## GaAs (F-43m), Ge_As substitutional defect at a 30° Shockley partial with Ga core, Burgers vector 1/6⟨112⟩, line along ⟨110⟩, glide plane (111), core structure: glide set, with its core atoms paired along the line, one defect per 16.0 Å of line
r2SCAN meta-GGA results
remark: not checked against measurements; includes the potential of a charged line, which depends on the cell
(+1/-1) transition level above the bulk valence band maximum for the defect at the dislocation core: 0.44 eV

## amorphous oxide with a metal composition of In:Ga:Zn = 1:4:1, O atom (bonded to 2 Ga and 1 Zn at 1.81 to 2.09 Å), no defects, quench #5
r2SCAN with semicore states results
remark: such values missed their lab check; a learned potential made the glass
oxygen-17 quadrupolar coupling C_Q: 4.44 MHz

## Ti monomer at an A step (square microfacet) on Pd(111)
transition-state theory on r2SCAN+rVV10 with PBEsol's prefactor results
remark: this method missed its lab check on barriers; the adatom is metastable, as it's lower once it enters or rearranges the surface; the slab's magnetism may be an artefact
Γ_hop per path for step descent at 25 °C: 1.1e-09 s⁻¹
Γ_hop per path for step descent at 100 °C: 2.4e-05 s⁻¹
Γ_hop per path for step descent at 250 °C: 2.0 s⁻¹
Γ_hop per path for step descent at 400 °C: 1100 s⁻¹

## hydroxylated α-Al2O3(0001), with 15.3 bridging OH per nm², band of the Mo-F stretch of F bonded to Mo (mixed with the Al-O stretch of OH bonded to two Al; the lower in wavenumber of 2 such; one mode per cell) at the reacting site before the step O-H* + O-MoF5* → (O)2MoF4* + HF (earlier: MoF6 binds at O-H and loses F as HF), 1.4 nm² cell
rev-vdW-DF2 results
remark: such values missed their lab check in r2SCAN+rVV10; less sure, as it couples to atoms that were held
harmonic wavenumber: 557 cm^-1